Computed values

BEEF-vdW gives Rb2CsYF6 (Fm-3m) a median of the optical transition energies of 13.37 eV. DFT (r2SCAN) predicts that O3 Sc1 Y1 (Pnma, orthorhombic) (-2% [001] uniaxial strain) has a median of the optical transition energies of 8.941 eV, an energy relative to the unstrained structure of 3.621 meV per atom and a σ (uniaxial, tension positive) of -4.454 GPa. DFT (PBEsol) gives Co1 Cu2 I4 (Fmm2, orthorhombic) (remark: doubtful: two programs disagree under PBEsol) a median of the optical transition energies of 1.636 eV. DFT (r2SCAN) gives Hg1 Mg2 Te4 Zn1 (P3m1, trigonal) a median of the optical transition energies of 4.756 eV. DFT (r2SCAN) predicts that Cd1 Cu2 Se4 Si1 (I4̄2m, tetragonal) has a median of the optical transition energies of 4.560 eV. DFT (r2SCAN) predicts that Ag2 Hf1 S1 Se2 (C2/m, monoclinic) has a median of the optical transition energies of 4.303 eV. TASK predicts that Al2 S5 Se1 Zn3 (R3, rhombohedral) (under biaxial strain of +3% in the (0001) plane) has a median of the optical transition energies of 8.078 eV. DFT (PBEsol) gives Al1 Hf2 Nb1 O8 (I4̄m2, tetragonal) (under biaxial strain of -1.6% in the (001) plane) a median of the optical transition energies of 8.123 eV, an energy relative to the unstrained structure of 7.572 meV per atom and a mean biaxial stress (tension positive) of -6.194 GPa. SCAN gives SrSbAsO6 (P312) a median of the optical transition energies of 10.51 eV. HSE06+BSE predicts that In1 N3 W1 (Pmc2₁, orthorhombic) has a median of the optical transition energies of 4.572 eV. DFT (PBEsol) gives Al1 Cu1 S2 (R3m, rhombohedral) a median of the optical transition energies of 5.551 eV. DD-RSH-CAM gives Ag2 Cl3 Li1 (Fmmm, orthorhombic) a median of the optical transition energies of 11.41 eV.